Computed values

| formula | case | method | surface energy [J/m2] |
|---|---|---|---|
| Heusler FeCo2Ge(110) surface | 8.0 Å film | PBEsol | 1.9 |